Calculated properties

the reaction SiF2N(CH3)2* → SiFN(CH3)2* + F* on Si-terminated HfSi(210) (axes b < c < a) | harmonic transition-state theory on RPBE//rev-vdW-DF2 | log10 of the forward rate constant in s⁻¹ (200 °C) 10.5 | log10 of the forward rate constant in s⁻¹ (300 °C) 10.9 | log10 of the forward rate constant in s⁻¹ (400 °C) 11.3 | log10 of the backward rate constant in s⁻¹ (300 °C, per site at unit coverages) 7.3